Calculated properties

## orthorhombic ZnBe2S3 (space group #44)
r2SCAN results
atomic volume: 16.0 Å³/atom

## hexagonal Lu5Ir3 (space group #193), (10-10) facet
r2SCAN results
E_surf: 1.40 J/m2

## Sr3LaBi3 (space group P213), temperature: 600, bands: hse06, carriers: electrons, doping: 19
r2SCAN's bands fitted to HSE06's (with spin-orbit coupling) results
SOC-included HSE06 gap of the input bands: 0.54 eV

## L10 manganese aluminum
r2SCAN results
incompressibility: 97 GPa

## AgAlGeSe4 (space group I-4), temperature: 600, bands: hse06, carriers: holes, doping: 19
strained cells' stresses (r2SCAN) results
P-wave modulus (AMSET input): 61 GPa

## orthorhombic VReB2 (space group #38)
r2SCAN results
incompressibility: 340 GPa

## monoclinic NaAuS (space group #12)
r2SCAN results
mass density: 5.47 g/cc
decomposition energy ΔEd (compound minus competing phases): 32 meV atom⁻¹
cohesive energy Ec: 3.24 eV/atom

## cubic BiMg2O4 (space group #227)
r2SCAN results
net magnetic moment μ: 0.00 μB/atom

## GdY3O6 (space group Ia-3)
HSE06 results
calculated Eg (direct): 5.49 eV
calculated band gap with SOC: 5.46 eV

## hexagonal WOsB4 (space group #187)
r2SCAN results
incompressibility: 335 GPa

## trigonal CaZn2Sb2 (space group #164)
r2SCAN+rVV10 results
net magnetic moment μ: 0.00 μB/atom

## Mg2Ti3O8 (space group Pmn21)
r2SCANh results
calculated Eg (direct): 4.37 eV
mass density: 3.79 g/cc
decomposition energy ΔEd (compound minus competing phases): 35 meV atom⁻¹